{"compound": "Sc6TmLa17O36", "space_group": "P1, #1", "system": "(101)-oriented surface", "method": "r2SCAN", "remark": "may be polar", "specific surface energy [J m⁻²]": 1.15}
{"compound": "Tb3NS3", "space_group": "Pnma, #62", "system": "(101)-oriented surface", "method": "r2SCAN+D4", "specific surface energy [J m⁻²]": 0.79}
{"compound": "BiCdAs", "space_group": "P3m1, #156", "system": "(02-21)-oriented surface", "method": "r2SCAN+rVV10", "specific surface energy [J m⁻²]": 0.57}
{"compound": "Ir2RuSi2", "space_group": "P-6m2, #187", "system": "(10-11)-oriented surface", "method": "r2SCAN", "remark": "perhaps lowered by a distortion", "specific surface energy [J m⁻²]": 1.12}
{"compound": "Zn7PbTl24Cl40", "space_group": "I-4m2, #119", "system": "(101)-oriented surface", "method": "r2SCAN", "specific surface energy [J m⁻²]": 0.17}
{"compound": "Sr2P2Se6", "space_group": "P21/c, #14", "system": "(010)-oriented surface", "method": "r2SCAN", "specific surface energy [J m⁻²]": 0.34}
{"compound": "Pt2Ca2Ge", "space_group": "C2/c, #15", "system": "(101)-oriented surface", "method": "r2SCAN", "specific surface energy [J m⁻²]": 0.95}
{"compound": "BaGa2O4 (barium gallate)", "space_group": "P21, #4", "system": "(011)-oriented surface", "method": "r2SCAN", "specific surface energy [J m⁻²]": 1.06}
{"compound": "Fe6Ga2B", "space_group": "P-62m", "system": "(11-20) surface", "method": "r2SCAN", "specific surface energy [J m⁻²]": 1.98}
{"compound": "Nd3NaGeS7", "space_group": "P63, #173", "system": "(21-31)-oriented surface", "method": "r2SCAN", "specific surface energy [J m⁻²]": 0.72}
{"compound": "GaLi5Ge2O8", "space_group": "P21, #4", "system": "(031)-oriented surface", "method": "r2SCAN", "remark": "may be polar", "specific surface energy [J m⁻²]": 1.07}
{"compound": "Sn3PtLa3", "space_group": "C2/m, #12", "system": "(001)-oriented surface", "method": "r2SCAN", "specific surface energy [J m⁻²]": 0.78}
{"compound": "GaAuTe", "space_group": "P-3m1, #164", "system": "(11-22)-oriented surface", "method": "r2SCAN", "remark": "perhaps lowered by a distortion", "specific surface energy [J m⁻²]": 0.13}
{"compound": "PdYGe", "space_group": "Imm2, #44", "system": "(021)-oriented surface", "method": "r2SCAN", "specific surface energy [J m⁻²]": 1.35}
{"compound": "Sc2LiO", "space_group": "R-3m, #166", "system": "(10-17)-oriented surface", "method": "r2SCAN", "specific surface energy [J m⁻²]": 0.98}
{"compound": "Zn3Se2S", "space_group": "Cc", "system": "(33-1) surface", "method": "r2SCAN", "specific surface energy [J m⁻²]": 0.46}
{"compound": "AgSbTe2", "space_group": "P4/mmm", "system": "(001) surface", "method": "RPBE", "specific surface energy [J m⁻²]": 0.02}
{"compound": "GaCdCuTe3", "space_group": "Cm, #8", "system": "(010)-oriented surface", "method": "r2SCAN", "specific surface energy [J m⁻²]": 0.30}
{"compound": "Au5Li6Na", "space_group": "Immm, #71", "system": "(123)-oriented surface", "method": "r2SCAN", "specific surface energy [J m⁻²]": 0.61}
{"compound": "W4Nb", "space_group": "C2/m, #12", "system": "(110)-oriented surface", "method": "r2SCAN", "specific surface energy [J m⁻²]": 3.60}
{"compound": "InAuNi", "space_group": "Imma, #74", "system": "(101)-oriented surface, treated as non-magnetic", "method": "r2SCAN", "specific surface energy [J m⁻²]": 1.15}
{"compound": "NiGa2O4 (nickel gallium oxide)", "space_group": "Imma, #74", "system": "(001)-oriented surface", "method": "r2SCAN+U", "specific surface energy [J m⁻²]": 1.55}
{"compound": "SnCd2SiP4", "space_group": "I-4, #82", "system": "(211)-oriented surface", "method": "r2SCAN+rVV10", "specific surface energy [J m⁻²]": 0.95}
{"compound": "OsPdAl2", "space_group": "P4/mmm", "system": "(102) surface", "method": "r2SCAN", "specific surface energy [J m⁻²]": 2.10}
{"compound": "ZnNiGd", "space_group": "P-62m, #189", "system": "(20-21)-oriented surface", "method": "r2SCAN", "specific surface energy [J m⁻²]": 1.28}
{"compound": "CuAl2-type Ta2Ni", "space_group": "I4/mcm", "system": "(321) surface, no spin", "method": "r2SCAN", "specific surface energy [J m⁻²]": 2.96}
{"compound": "Sn2AgCoSc2", "space_group": "Pmc21, #26", "system": "(102)-oriented surface", "method": "r2SCAN+rVV10", "specific surface energy [J m⁻²]": 1.35}
{"compound": "NaWO3", "space_group": "Pm-3m", "system": "(100) surface", "method": "r2SCAN", "specific surface energy [J m⁻²]": 1.21}
{"compound": "Ge4Se9", "space_group": "Pca21, #29", "system": "(102)-oriented surface", "method": "r2SCAN+rVV10", "specific surface energy [J m⁻²]": 0.26}
{"compound": "SnNb2SiP6O24", "space_group": "R3, #146", "system": "(01-12)-oriented surface", "method": "r2SCAN", "specific surface energy [J m⁻²]": 1.03}
{"compound": "Ni2HfSi3", "space_group": "I4/mmm, #139", "system": "(110)-oriented surface, treated as non-magnetic", "method": "r2SCAN", "specific surface energy [J m⁻²]": 2.08}
{"compound": "Ag16Cu8PtO32P7", "space_group": "P1, #1", "system": "(012)-oriented surface", "method": "r2SCAN", "specific surface energy [J m⁻²]": 0.46}